Simulation summary

## Hf3Si3N8 (P-6)
DFT-PBE results
θD from elastic constants: 369.9 K

## Mg3ZnO4 (C2/c)
TPSS results
remark: doubtful: it includes the strain energy of another functional's geometry
relative energy taking the C2/m atomic ordering with 42% unlike-species pairs as zero: 0.016 meV/atom

## Rb5AuSe3 (P-62m), on the lattice of Rb5AgSe3
DFT-PBE results
remark: doubtful
mh* (harmonic average over directions): 2.545 mₑ

## TaZn2 (Fd-3m), under uniaxial strain of +1% in the [111] direction, other dimensions fixed
LDA (VWN) results
total DOS at the Fermi energy: 0.397 states/eV per atom

## CuSe (P4/nmm)
DFT (r2SCAN) results
computed band gap: 0.00 eV

## CoNiAl2 (P4/mmm), at a pressure of 4 GPa
MACE-MPA-0 (machine-learned potential) results
lowest q = 0 optical phonon frequency ν_opt (minus sign if imaginary): 170.8 cm⁻¹

## TaW4Mo3 (Cmmm)
DFT (r2SCAN) results
maximum distance from Mo to its first-shell neighbors: 2.794 Å

## Zr3NbN4 (Pm-3m)
SevenNet-l3i5 (machine-learned potential) results
V/N: 12.0 Å^3/atom